Calculated properties

Task: estimate the GGA-PBEsol result for a carbon-for-nitrogen substitution in Mg4VN4 (space group P-43m) (with 25% carbon).
Answer: density of states N(E) averaged over approximately E_F ± 0.4 eV 0.014 states/eV per atom, net magnetic moment of the simulation cell (spin only) 0.000 Bohr magnetons and highest spin magnetic moment among all atomic sites 0.000 Bohr magnetons

Q: What does GGA-PBEsol give for a boron-for-oxygen substitution in YCu6O8 (space group Fm-3m) (1 out of 32)?
A: The density of states N(E) averaged over approximately E_F ± 0.4 eV is 0.494 states/eV per atom.